First-principles data

a single Mo adatom on Al(111) with In in a quarter of its top layer was studied in RPBE (remark: not checked against measurements; the adatom is metastable, as it's lower once it enters or rearranges the surface; functionals disagree on its spin; the added element's arrangement is assumed), where its hopping diffusion barrier E_hop along the lowest-barrier direction equals 0.763 eV and its barrier for replacement of a surface-layer atom by the adatom (exchange process) equals 0.764 eV.
Within RPBE, an individual O atom on the (0001) surface of Re (remark: the same calculation in r2SCAN+rVV10 missed its lab check on barriers) is found to have a hopping diffusion barrier E_hop along the lowest-barrier direction of 0.777 eV.
Within r²SCAN+rVV10, an individual Rh atom on the (111) surface of Pt (remark: this method missed its lab check on barriers) is found to have a hopping diffusion barrier E_hop along the lowest-barrier direction of 0.165 eV.
an individual Hf atom on the (100) surface of Rh was studied in RPBE (remark: the same calculation in r2SCAN+rVV10 missed its lab check on barriers), where its hopping diffusion barrier E_hop along the lowest-barrier direction equals 0.934 eV and its barrier for replacement of a surface-layer atom by the adatom (exchange process) equals 1.267 eV.